AuZn5 [P-62m], at 2.5 GPa | HSE06 (remark: without LO-TO splitting) | top zone-centre optical mode: 210 cm-1
trigonal GaSnAgF6 [P312, #149], (11-20)-plane biaxial strain: -3%, cell clamped out of plane | PBEsol | frequency of the lowest Γ-point optical mode (negative values denote imaginary frequencies): -69.68 cm-1 | average high-frequency dielectric constant: 3.285 | long-wavelength refractive index n_∞ averaged over polarisation directions: 1.812